Relaxed structures from a DFT study of the recoil ejection of F from the surface of Si(110), with one H on each top Si atom, then modified (added HF: 1.6 per nm²)

They can include metastable forms, forms that only their symmetry keeps from distorting, and reference structures, such as a clean host or a free molecule. Many lattices were held, and may come from another functional. Learned potentials proposed many of the starting structures, and made any amorphous part.

A slab (2 F, 26 H and 60 Si atoms), relaxed in r2SCAN with the first 24 atoms held:
88
Lattice="11.531 0 0 0 10.8715 0 0 0 26" pbc="T T F"
H 0 0.874 2
H 3.844 0.874 2
H 7.687 0.874 2
H 1.922 3.203 2
H 5.766 3.203 2
H 9.609 3.203 2
H 0 6.309 2
H 3.844 6.309 2
H 7.687 6.309 2
H 1.922 8.639 2
H 5.766 8.639 2
H 9.609 8.639 2
Si 0 0 3.214
Si 3.844 0 3.214
Si 7.687 0 3.214
Si 1.922 4.077 3.214
Si 5.766 4.077 3.214
Si 9.609 4.077 3.214
Si 0 5.436 3.214
Si 3.844 5.436 3.214
Si 7.687 5.436 3.214
Si 1.922 9.513 3.214
Si 5.766 9.513 3.214
Si 9.609 9.513 3.214
Si 0.001 1.361 5.124
Si 3.84 1.364 5.123
Si 7.691 1.369 5.119
Si 1.922 2.723 5.141
Si 5.764 2.721 5.135
Si 9.613 2.721 5.122
Si 0.002 6.791 5.128
Si 3.841 6.79 5.127
Si 7.683 6.793 5.125
Si 9.608 8.146 5.121
Si 1.922 8.152 5.128
Si 5.762 8.153 5.122
Si 3.837 0.01 7.044
Si 7.699 0.007 7.03
Si 9.608 4.074 7.043
Si 0.001 5.432 7.05
Si 7.684 5.43 7.042
Si 1.919 9.512 7.049
Si 5.773 9.541 7.018
Si 9.607 9.5 7.038
Si 11.524 10.862 7.032
Si 1.92 4.071 7.082
Si 5.763 4.075 7.067
Si 3.843 5.435 7.053
Si 3.873 6.87 8.911
Si 5.792 8.194 8.924
Si 7.681 1.344 8.961
Si 11.504 1.338 8.954
Si 3.842 1.355 8.978
Si 1.897 2.683 9.002
Si 5.762 2.714 8.992
Si 9.592 2.716 8.962
Si 0.01 6.786 8.972
Si 7.675 6.793 8.952
Si 9.612 8.131 8.954
Si 1.919 8.169 8.981
H 3.969 6.063 10.154
Si 9.565 4.101 10.856
Si 7.669 5.45 10.869
Si 11.474 5.423 10.881
Si 1.927 9.54 10.894
Si 5.782 9.508 10.862
Si 9.608 9.486 10.861
Si 7.704 10.84 10.871
Si 11.51 10.843 10.858
Si 3.869 10.851 10.874
Si 5.992 3.847 11.041
Si 1.74 3.949 10.981
H 2.951 4.778 11.139
H 4.732 4.376 11.599
H 6.493 2.832 12.008
H 5.768 8.605 12.05
H 7.74 0.812 12.098
H 3.918 0.867 12.073
H 11.444 0.86 12.056
H 9.541 3.232 12.065
H 7.701 6.315 12.083
H 11.483 6.281 12.101
H 9.613 8.619 12.075
H 1.919 8.66 12.099
Si 1.638 2.932 13.102
H 1.972 1.513 13.305
F 0.179 3.145 13.724
F 2.637 3.789 14.014
